{"formula": "orthorhombic Sc₄Ga₃Ge", "sg": "Imm2", "xc": "linear response in r2SCAN", "λ_e-ph": 0.41}
{"formula": "BaIrGe3", "sg": "I4mm", "xc": "linear response in r2SCAN", "λ_e-ph": 0.39}
{"formula": "Dy4GaS2", "sg": "Cmcm", "xc": "linear response in r2SCAN", "λ_e-ph": 0.46}
{"formula": "monoclinic Sc₆As₅Se", "sg": "C2/m", "xc": "linear response in r2SCAN", "λ_e-ph": 0.14}
{"formula": "tetragonal Hf₂Si", "sg": "I4/mcm", "xc": "linear response in r2SCAN", "λ_e-ph": 0.25}
{"formula": "rhombohedral V₃Mo₃Si₂", "sg": "R32", "xc": "linear response in PBEsol", "λ_e-ph": 0.34}
{"formula": "rhombohedral Ho₄S₃", "sg": "R-3m", "xc": "linear response in r2SCAN", "λ_e-ph": 0.31}
{"formula": "monoclinic Sc₂Zr₃N₄", "sg": "C2/m", "xc": "linear response in r2SCAN", "λ_e-ph": 0.51}
{"formula": "Zr3AlO", "sg": "Cmcm", "xc": "linear response in r2SCAN", "λ_e-ph": 0.41}
{"formula": "monoclinic Zr₂Ni₆Cu", "sg": "C2/m", "xc": "linear response in r2SCAN", "λ_e-ph": 0.23}
{"formula": "trigonal NaSc₂S₃", "sg": "P-3m1", "case": "spin-orbit: if heavy", "xc": "linear response in r2SCAN", "λ_e-ph": 0.36}
{"formula": "tetragonal NiZnAl₄", "sg": "I4₁/amd", "xc": "linear response in r2SCAN", "λ_e-ph": 0.31}
{"formula": "Ba2LaO3", "sg": "Immm", "xc": "linear response in r2SCAN", "λ_e-ph": 0.44}
{"formula": "Y3Ir3Zn", "sg": "Cmcm", "xc": "linear response in PBEsol", "λ_e-ph": 0.44}
{"formula": "HfTi2N2", "sg": "Immm", "xc": "linear response in r2SCAN", "λ_e-ph": 0.37}
{"formula": "rhombohedral Ta₇Ni₆", "sg": "R-3m", "xc": "linear response in r2SCAN", "λ_e-ph": 0.47}
{"formula": "tetragonal SrPd₄P₂", "sg": "P4₂/mnm", "xc": "linear response in r2SCAN", "λ_e-ph": 0.45}
{"formula": "orthorhombic Ba₂Zn₃In₅", "sg": "Ibam", "xc": "linear response in r2SCAN", "λ_e-ph": 0.49}
{"formula": "orthorhombic Y₅As₄S", "sg": "Immm", "xc": "linear response in r2SCAN", "λ_e-ph": 0.17}
{"formula": "Sr3Cu4Ge4", "sg": "Immm", "xc": "linear response in r2SCAN", "λ_e-ph": 0.42}
{"formula": "monoclinic Sc₅Se₇", "sg": "C2/m", "xc": "linear response in r2SCAN", "λ_e-ph": 0.24}
{"formula": "orthorhombic Ti₂VC₃", "sg": "Immm", "xc": "linear response in PBEsol", "λ_e-ph": 0.48}
{"formula": "B2 RuAl", "sg": "Pm-3m", "xc": "linear response in r2SCAN", "λ_e-ph": 0.38}
{"formula": "hexagonal Hf₂GaC", "sg": "P6₃/mmc", "xc": "linear response in PBEsol", "λ_e-ph": 0.25}
{"formula": "rhombohedral Y₂AgAl₃", "sg": "R-3m", "case": "spin-orbit: if heavy", "xc": "linear response in r2SCAN", "λ_e-ph": 0.35}
{"formula": "tetragonal Ti₂Tc₃", "sg": "I4/mmm", "xc": "linear response in r2SCAN", "λ_e-ph": 0.20}
{"formula": "orthorhombic NaBaSi", "sg": "Cmcm", "xc": "linear response in r2SCAN", "λ_e-ph": 0.24}
{"formula": "orthorhombic NiPdSi₂", "sg": "Pmc2₁", "xc": "linear response in r2SCAN", "λ_e-ph": 0.31}
{"formula": "tetragonal Sc₄GeS₃", "sg": "I4/mmm", "xc": "linear response in r2SCAN", "λ_e-ph": 0.33}
{"formula": "orthorhombic NaZnGe", "sg": "Imm2", "xc": "linear response in PBEsol", "λ_e-ph": 0.75}
{"formula": "NbNiSi", "sg": "Pnma", "case": "spin-orbit: if heavy", "xc": "linear response in r2SCAN", "λ_e-ph": 0.48}
{"formula": "orthorhombic ZrRuCu", "sg": "Cmcm", "xc": "linear response in r2SCAN", "λ_e-ph": 0.53}